Simulation summary

r2SCAN+SOC gives TiNb₂RuN₄ (space group P3̄m1, No. 164) (in the TiMo₂RuN₄ lattice) a mean density of states in a window of roughly ±0.2 eV centred on E_F of 0.553 states/eV per atom.

r²SCAN gives Ca₂AuCuP₂ (space group P6̄m2, No. 187) (+1% isotropic strain within the (101̄0) plane) a c of 7.999 angstrom, a ρ_calc of 5.580 g/cm³, a nearest-neighbor distance averaged over all atoms of 2.622 angstrom, a shortest bond length from P to its first coordination sphere of 2.384 angstrom, a maximum first-shell P–neighbour separation r_max of 2.410 angstrom and an out-of-plane strain normal to (101̄0) of -0.581 %.

HSE06+D3(BJ) predicts that CdI2-type hafnium(IV) selenide (uniaxial strain ∥ [112̄0]: -1.6%) has a mean atomic volume of 23.2 Å^3/atom.

r2SCAN+D3(BJ) gives Nb4Se5STe2 (space group P1) a ρ_calc of 6.287 g/cm³, a nearest-neighbor distance averaged over all atoms of 2.577 angstrom, an a-axis length of 6.848 angstrom, a b lattice parameter of 7.003 angstrom, a c of 7.011 angstrom and an average of the 6 shortest interatomic distances from the Nb site of 2.635 angstrom.

LAK predicts that D022 niobium trialuminide (space group I4/mmm, No. 139) has a mean density of states in a window of roughly ±0.2 eV centred on E_F of 0.135 states/eV per atom.

LDA gives Sr4CaO5 (space group I4/m) a mean atomic volume of 15.7 Å^3/atom.

PET-OMAD-S (machine-learned potential) predicts that BaSr₂Tl₃S₃Cl₃ (space group Cm, No. 8) (+2% isotropic strain within the (001) plane) has a mean atomic volume of 31.5 Å^3/atom.

WC predicts that TiAuIn₂ (space group P4/mmm, No. 123) has a mean density of states in a window of roughly ±0.4 eV centred on E_F of 0.563 states/eV per atom.